DFT results

free-standing (110) slab of cubic (Fm-3m) HfO$_2$ with 3 cation layers, pristine surface, fixed symmetry; r2SCAN+rVV10 (remark: not checked against measurements; keeps its phase only while its symmetry is held); mean bond length in cation plane 1 from each surface, averaged over both sides 2.119 angstrom; mean bond length in cation plane 2 from each surface, averaged over both sides 2.193 angstrom
trimethylsilylated α-cristobalite SiO$_2$(101) with 2.4 OSiMe3 and 2.4 OH per nm², etch step (*O)Si(CH3)3 + HF(g) + NH3(g) → (*O)SiF(CH3)2 + CH4(g) + NH3(g) (HF replacing CH3, with NH3 as the proton's relay), in-plane supercell area: 1.63 nm2; transition-state theory on rev-vdW-DF2//r2SCAN+rVV10 (remark: r2SCAN+rVV10 missed its lab check on barriers; a higher saddle may lie on the way); log10 of the kinetic constant in s⁻¹ for the adsorbed molecule passing over the barrier at 25 °C -24.0; log10 of the kinetic constant in s⁻¹ for the adsorbed molecule passing over the barrier at 250 °C -8.2; log10 of the kinetic constant in s⁻¹ for the adsorbed molecule passing over the barrier at 600 °C 0.2
cyclopentadienyl adsorbates on tungsten (110), periodic surface cell of 1.78 square nanometres; r2SCAN+rVV10//rev-vdW-DF2 (remark: not checked against measurements); mean formation energy per adsorbate at 3.9 per nm², against CH$_4$(g) and H$_2$(g) 4.57 eV
gas-phase dissociative ionization e⁻ + ZnH(OMe) → Zn(OMe)⁺ + H + 2 e⁻; CCSD(T)//ωB97X-D3(BJ) (remark: not checked against measurements); thermochemical onset at 0 K 11.80 eV
SiO* → O* + Si* on the Si-terminated C54-TiSi$_2$(111) surface; harmonic transition-state theory on rev-vdW-DF2 (remark: this method missed its lab check on barriers); log10(k$_f$/s⁻¹) at 200 °C 9.7; log10(k$_f$/s⁻¹) at 300 °C 10.3; log10(k$_f$/s⁻¹) at 400 °C 10.7; log10 γ at 300 °C, γ = reaction probability per gas-surface collision 0.0
NiF$_2$(110) slab, reaction Ni(CH3)* + F* → Ni vacancy + NiF(CH3)(g) at a top Ni atom (originally bonded to 5 F), in-plane supercell area: 1.20 nm2; ωB97M-V//r2SCAN+rVV10 (remark: not checked against measurements); energy to desorb the etch product 4.53 eV
amorphous In-Ga-Zn-O (In:Ga:Zn = 2:1:2), O atom (bonded to 3 In and 1 Ga; 3.12 Å from the defect) at an O vacancy (charge 0; the missing O was bonded to 3 In and 1 Ga; nearest metals Ga at 1.8 Å, In at 2.0 Å, In at 2.4 Å, In at 2.5 Å and Ga at 3.5 Å); r2SCAN meta-GGA (remark: such values missed their lab check; a learned potential made the glass); ¹⁷O quadrupole coupling C_Q (eQV_zz/h) -2.50 MHz; quadrupolar asymmetry parameter η$_Q$ 0.38
gas-phase dissociative ionization e⁻ + HfEtCl → HfCl + C2H5⁺ + 2 e⁻; CCSD(T)//ωB97X-D3(BJ) (remark: not checked against measurements; the spin-orbit correction may lower a closed shell slightly too much); thermochemical onset at 0 K 11.02 eV
amorphous In-Ga-Zn-O (In:Ga:Zn = 2:1:1), Zn atom (bonded to 4 O; 3.88 Å from the defect) at an O vacancy (charge 0; the missing O was bonded to 4 In; nearest metals In at 1.7 Å, In at 1.9 Å, In at 2.4 Å, In at 2.7 Å and In at 3.6 Å); r2SCAN meta-GGA (remark: not checked against measurements; a learned potential made the glass; with the core hole its sign may differ); ΔE$_B$(Zn 1s, initial state) with respect to the pristine-film Zn average 0.24 eV; Zn 1s BE shift (initial state only, same atom, defective minus pristine) 0.16 eV
YMgAg in P-62m, r2SCAN structure; r2SCAN meta-GGA; areal ballistic conductance for transport normal to the (0001) plane 0.638 ×10¹⁵ S/m²; areal ballistic conductance for transport normal to the (10-10) plane 0.361 ×10¹⁵ S/m²; areal ballistic conductance for transport normal to the (11-20) plane 0.363 ×10¹⁵ S/m²; areal ballistic conductance for transport normal to the (10-11) plane 0.624 ×10¹⁵ S/m²
elementary step BH* → B* + H* on F/Ir(211) (F precoverage 14.6 nm⁻²), periodic surface cell of 1.09 square nanometres; harmonic transition-state theory on optB88-vdW//rev-vdW-DF2 (remark: the same calculation in rev-vdW-DF2 missed its lab check on clean surfaces' barriers; the layer rearranges into a higher form than its reference, and a lower one may exist; the layer has a lower arrangement that the search missed; the layer rearranges into a lower form than its reference); log10(k$_f$/s⁻¹) at 200 °C 0.9; log10(k$_f$/s⁻¹) at 300 °C 3.0; log10(k$_f$/s⁻¹) at 400 °C 4.5
LaPd$_5$ in P6/mmm, structure optimized with r2SCAN; LAK + Boltzmann transport with a constant mean free path (remark: the same calculation in r2SCAN missed its lab check); ordinary Hall coefficient R$_0$ at 295 K in a weak field parallel to a (negative for electron-like carriers) 1.64 ×10⁻¹⁰ m³/C; R$_H$ (ordinary, B → 0, B ∥ c, T = 295 K, negative if electron-like) 2.99 ×10⁻¹⁰ m³/C; orientationally averaged weak-field ordinary Hall coefficient at 295 K 2.09 ×10⁻¹⁰ m³/C